* an isolated pair of neutral Cd and Cs atoms, lowest electronic state found, spin-unrestricted: scalar-relativistic r2SCAN (remark: spin-contaminated, so the true ground state's may differ) N↑ − N↓ at 0.6 Å separation 3
* neutral N atom interacting with a neutral In atom in vacuum, different orbitals for different spins, lowest state found: scalar-relativistic r2SCAN N↑ − N↓ at 0.15 Å separation 0.00, N↑ − N↓ at 0.2 Å separation 0.00, N↑ − N↓ at 0.25 Å separation 0.00, N↑ − N↓ at 0.3 Å separation 0.00, N↑ − N↓ at 0.35 Å separation 0.00, N↑ − N↓ at 0.4 Å separation 0.00
* neutral In atom interacting with a neutral Xe atom in vacuum, different orbitals for different spins, lowest state found: scalar-relativistic r2SCAN N↑ − N↓ at 0.9 Å separation 1, N↑ − N↓ at 1 Å separation 1, N↑ − N↓ at 1.1 Å separation 1, N↑ − N↓ at 1.2 Å separation 1, N↑ − N↓ at 1.3 Å separation 1, N↑ − N↓ at 1.4 Å separation 1
* neutral Al atom interacting with a neutral Ga atom in vacuum, different orbitals for different spins, lowest state found: scalar-relativistic Hartree-Fock (remark: unlike r2SCAN's) N↑ − N↓ at 0.7 Å separation 2
* neutral S atom interacting with a neutral Cl atom in vacuum, different orbitals for different spins, lowest state found: scalar-relativistic MP2 (remark: unlike r2SCAN's) N↑ − N↓ at 0.7 Å separation 1
* neutral Ar atom interacting with a neutral Pt atom in vacuum, different orbitals for different spins, lowest state found: scalar-relativistic r2SCAN N↑ − N↓ at 2.2 Å separation 0.00, N↑ − N↓ at 2.4 Å separation 2, N↑ − N↓ at 2.6 Å separation 2, N↑ − N↓ at 2.8 Å separation 2
* an isolated pair of neutral Li and Cl atoms, lowest electronic state found, spin-unrestricted: scalar-relativistic r2SCAN N↑ − N↓ at 0.1 Å separation 2, N↑ − N↓ at 0.125 Å separation 2, N↑ − N↓ at 0.15 Å separation 2, N↑ − N↓ at 0.2 Å separation 0.00, N↑ − N↓ at 0.25 Å separation 0.00, N↑ − N↓ at 0.3 Å separation 0.00
* an isolated pair of neutral Y and Hf atoms, lowest electronic state found, spin-unrestricted: scalar-relativistic Hartree-Fock (remark: unlike r2SCAN's) N↑ − N↓ at 1 Å separation 3, N↑ − N↓ at 1.4 Å separation 5, N↑ − N↓ at 1.5 Å separation 5, N↑ − N↓ at 1.6 Å separation 5, N↑ − N↓ at 2.2 Å separation 3
* an isolated pair of neutral Fe and Sn atoms, lowest electronic state found, spin-unrestricted: scalar-relativistic MP2 (remark: unlike r2SCAN's) N↑ − N↓ at 1 Å separation 2, N↑ − N↓ at 1.4 Å separation 0.00, N↑ − N↓ at 1.6 Å separation 6, N↑ − N↓ at 2 Å separation 6
* neutral Ar atom interacting with a neutral Xe atom in vacuum, different orbitals for different spins, lowest state found: scalar-relativistic r2SCAN N↑ − N↓ at 1.3 Å separation 2, N↑ − N↓ at 1.4 Å separation 0.00, N↑ − N↓ at 1.5 Å separation 0.00, N↑ − N↓ at 1.6 Å separation 0.00, N↑ − N↓ at 1.8 Å separation 0.00, N↑ − N↓ at 2 Å separation 0.00
* neutral Nb atom interacting with a neutral Tc atom in vacuum, different orbitals for different spins, lowest state found: scalar-relativistic Hartree-Fock (remark: unlike r2SCAN's) N↑ − N↓ at 0.35 Å separation 2, N↑ − N↓ at 0.45 Å separation 4, N↑ − N↓ at 0.6 Å separation 0.00, N↑ − N↓ at 0.7 Å separation 0.00
* neutral Ga atom interacting with a neutral Zr atom in vacuum, different orbitals for different spins, lowest state found: scalar-relativistic LDA (remark: unlike r2SCAN's) N↑ − N↓ at 0.3 Å separation 1, N↑ − N↓ at 2 Å separation 1